Calculated properties

DFT (LDA) predicts that orthorhombic ordered Zr0.5Ti0.5S2 (space group Imma) has an alloy formation enthalpy from the Fd-3m parent compounds TiS2 and ZrS2 of 15.14 meV/atom.